{"compound": "HfTi3O8", "space_group": "C2/m", "system": "+1% biaxial strain in the (100) plane", "method": "DFT (PBEsol)", "longest Hf–X distance (X = first-shell neighbor) [Å]": 2.075, "lattice strain Δd/d0 of the (100) planes [%]": -1.331}
{"compound": "monoclinic HfCl4", "space_group": "P2/c", "system": "-1% uniaxial strain along [001]", "method": "PBE+D3(BJ)", "longest Hf–X distance (X = first-shell neighbor) [Å]": 2.649, "strain averaged over the two transverse directions [%]": 0.279}
{"compound": "orthorhombic HfVTi2O8", "space_group": "Cmm2", "system": "+0.5% biaxial strain in the (100) plane", "method": "DFT (PBEsol)", "longest Hf–X distance (X = first-shell neighbor) [Å]": 2.083, "lattice strain Δd/d0 of the (100) planes [%]": -0.223}
{"compound": "HfSnS2Se2", "space_group": "Pm", "system": "-1% uniaxial strain along [001]", "method": "PBE+D3(BJ)", "longest Hf–X distance (X = first-shell neighbor) [Å]": 2.735, "strain averaged over the two transverse directions [%]": 0.258}